| formula | space group | system | functional | remark | result |
|---|---|---|---|---|---|
| TmMoO4Cl | #12 | electrons | HSE06 | - | absolute Seebeck coefficient S(T = 600 K) at doping level N = 1e+18 cm⁻³ -627 μV/K; absolute Seebeck coefficient S(T = 600 K) at doping level N = 1e+19 cm⁻³ -429 μV/K; absolute Seebeck coefficient S(T = 600 K) at doping level N = 1e+20 cm⁻³ -237 μV/K; absolute Seebeck coefficient S(T = 600 K) at doping level N = 1e+21 cm⁻³ -80 μV/K |
| C12H12Br2CdN2O2 | P-1 | holes | r²SCAN+SOC | The holes are so heavy that they may hop rather than move in bands, which the calculation assumes | maximum S²σ/τ at 300 K 7.5 ×10¹⁰ W/(m K² s); maximum S²σ/τ at 600 K 12 ×10¹⁰ W/(m K² s); maximum S²σ/τ at 900 K 13 ×10¹⁰ W/(m K² s) |
| Rb3TaS4 | #62 | - | r²SCAN+rVV10 | - | root-mean-square displacement of Rb along one axis at 298 K 0.172 Å; root-mean-square displacement of Ta along one axis at 298 K 0.124 Å; root-mean-square displacement of S along one axis at 298 K 0.160 Å |
| α-Al4SiC4 | - | temperature: 600 K | r2SCAN | - | force from third-order IFCs as % of that from second-order IFCs at classical thermal displacements 18; Γ_4ph as a percentage of Γ_total for heat-carrying phonons 7; percent of lattice heat conduction due to interband phonon tunneling 5 |
| Mg3B7O13F boracite | - | - | r2SCAN | - | cV(298 K) 0.834 J/g·K |
| Co3NiSi8 | #221 | Co 2p3/2 core level | HSE06 | - | BE relative to EF 776.60 eV |
| Gd3FeAlS7 | #173 | - | r²SCAN and HSE06 | - | frequency of the most intense IR-active phonon 199 1/cm; integrated molar absorption coefficient of the strongest IR band 1258 km/mol; total infrared intensity 5847 km/mol; largest ωLO among the polar modes 497 1/cm |
| ordered Cd0.5Zn0.5Te0.5Se0.5 | #9 | - | HSE06+SOC | - | thermopower S (undoped, T = 900 K) -623 μV/K |